{"compound": "tetragonal RuB₄ (ruthenium boride)", "space_group": "P4₂/nmc", "method": "AFQMC on cohesion (with the RPA's size correction)", "cohesive energy from auxiliary-field quantum Monte Carlo [eV/atom]": 6.18, "fraction of the cohesive energy due to electron correlation [%]": 49}
{"compound": "orthorhombic Ba₂LaSc₂AlO₈", "space_group": "Pmc2₁", "method": "r2SCAN", "K_0 [GPa]": 127}
{"compound": "tetragonal Fe-Pd-Pt compound FePd₂Pt", "space_group": "P4/mmm", "system": "double counting: fixed, kelvin: 600", "method": "r2SCAN+DMFT at 600 K with a fixed double counting", "magnetic-ion contribution to the states at the poorer edge of the DMFT gap (0 if there is no gap or a wide band sets it) [%]": 0.00}
{"compound": "orthorhombic Mg₄Te₃S", "space_group": "Pmm2", "method": "diffusion Monte Carlo on cohesion (with LDA's fixed nodes)", "DMC cohesive energy [eV/atom]": 3.26}
{"compound": "monoclinic Ca₂Fe₃O₇ (calcium iron oxide)", "space_group": "P2₁", "method": "r2SCAN", "net spin moment [μB/atom]": 0.00}
{"compound": "triclinic Mo₃BN₅", "space_group": "P-1", "method": "r2SCAN", "ρ [g/cm3]": 5.85, "energy above the convex hull of competing phases [meV atom⁻¹]": 148, "cohesive energy [eV/atom]": 5.82, "Fermi-level density of states [per eV per atom]": 0.09}
{"compound": "V3Fe2C2", "space_group": "I4/mmm", "method": "r2SCAN", "cell volume per atom [Å3/atom]": 10.5}
{"compound": "tetragonal Co-Cu-Be compound CoCuBe", "space_group": "P4/mmm", "system": "(103) face", "method": "PBEsol", "electron work function [eV]": 5.08}